Within DFT-LDA, a (110)-oriented TaMn surface [Pm3̄m] (slab thickness = 8.6 Å) (remark: doubtful: it includes the strain energy of another functional's geometry) is found to have a specific surface energy of 3.48 J/m2.
Within DFT (PBEsol), CrPdAu₂ [P4/mmm] is found to have an average volume per atom of 15.6 Å3/atom.